bare Cu(111) versus bare amorphous Al2O3, initial uptake of tetrakis(ethylmethylamido)hafnium with no inhibitor, precursor partial pressure 10 Pa | transition-state theory on rev-vdW-DF2//r2SCAN+rVV10 (no better than guessing on published processes) (remark: this method missed its lab check on sticking probabilities; first steps on ideal surfaces, not a film's selectivity; one patch of a glass that a learned potential made; this approach missed its lab check on selectivity; uptake on Cu(111) may be too high; uptake on bare Al2O3 may be too high) | log10 of the uptake rate on Cu(111) over that on bare Al2O3 (150 °C) 0.0 | log10 of the uptake rate on Cu(111) over that on bare Al2O3 (250 °C) -0.4 | log10 of the uptake rate on Cu(111) over that on bare Al2O3 (350 °C) -1.5